[HSE06] Y3CuSiSe7 in P63: calculated widest band gap in the vicinity of the Fermi level = 2.437 eV, calculated highest occupied to lowest unoccupied eigenvalue gap = 2.437 eV
[HSE12s] Rh2O3(II)-type Al2O3: calculated widest band gap in the vicinity of the Fermi level = 8.240 eV, calculated highest occupied to lowest unoccupied eigenvalue gap = 8.240 eV; vs observed: Al2O3 (α, R-3c): band gap 8.8 eV (direct)
[r2SCAN] Ba2SiO4 in P21/m: calculated widest band gap in the vicinity of the Fermi level = 5.192 eV, calculated highest occupied to lowest unoccupied eigenvalue gap = 5.192 eV
[M08-SO] ordered Cs0.5Rb0.5S in Imm2, Se at the S position, 6.25% Se (remark: doubtful: the step to a band edge, which was taken from another method's bands, may not hold here): calculated widest band gap in the vicinity of the Fermi level = 3.941 eV, calculated highest occupied to lowest unoccupied eigenvalue gap = 3.941 eV
[DD-RSH-CAM] CaV2O6 in C2/m, Re substituting for V, 25% Re (remark: doubtful): calculated widest band gap in the vicinity of the Fermi level = 2.980 eV
[r2SCAN] RbGaHf2O6 in P4/mmm, neutral antisite Ga on the Hf sublattice, 30-atom cell: calculated widest band gap in the vicinity of the Fermi level = 1.994 eV, calculated highest occupied to lowest unoccupied eigenvalue gap = 0.024 eV
[r2SCAN0] Ag3SbSe3 in R-3: calculated widest band gap in the vicinity of the Fermi level = 1.718 eV, calculated highest occupied to lowest unoccupied eigenvalue gap = 1.718 eV
[HSE06] hexagonal Ga2S3 in P61, Mn at the Ga position (site 1 of 2), 1 in 12: calculated widest band gap in the vicinity of the Fermi level = 1.518 eV, calculated highest occupied to lowest unoccupied eigenvalue gap = 1.424 eV, total magnetization of the cell = 4 μB, highest spin magnetic moment among all atomic sites = 4.406 μB; vs observed: undoped Ga2S3 (α): optical gap 3.42 eV (77 K)
[r2SCAN] Ba2MgH6 in Fm-3m, Sb at the Mg position, 1 in 8: calculated widest band gap in the vicinity of the Fermi level = 1.373 eV, calculated highest occupied to lowest unoccupied eigenvalue gap = 0.432 eV
[r2SCAN] InAl2Sb3 in Pm: calculated widest band gap in the vicinity of the Fermi level = 1.202 eV, calculated highest occupied to lowest unoccupied eigenvalue gap = 1.202 eV
[HSE06] KAuC2 in P4/mmm, neutral native Au interstitial, 32-atom cell: calculated widest band gap in the vicinity of the Fermi level = 1.973 eV, calculated highest occupied to lowest unoccupied eigenvalue gap = 0.000 eV
[r2SCAN] Mg2HgZn5S8 in P3m1: calculated widest band gap in the vicinity of the Fermi level = 1.571 eV, calculated highest occupied to lowest unoccupied eigenvalue gap = 1.571 eV
[HSE06] CaZnHf2N4 in Cmcm, In at the Zn position, 1 in 4: calculated widest band gap in the vicinity of the Fermi level = 1.345 eV, calculated highest occupied to lowest unoccupied eigenvalue gap = 0.000 eV
[HSE06] ordered GaP0.375As0.625 in Cm, N at the P position (site 3 of 3), 1 in 6: calculated widest band gap in the vicinity of the Fermi level = 0.662 eV, calculated highest occupied to lowest unoccupied eigenvalue gap = 0.662 eV
[HSE06+D3(BJ)] Sn3PtS4Se4 in P1, neutral S vacancy (site 2 of 4), 24-atom cell: calculated widest band gap in the vicinity of the Fermi level = 0.419 eV, calculated highest occupied to lowest unoccupied eigenvalue gap = 0.419 eV
[HSE06] BaGa4O7 in Pmn21: calculated widest band gap in the vicinity of the Fermi level = 4.640 eV, calculated highest occupied to lowest unoccupied eigenvalue gap = 4.640 eV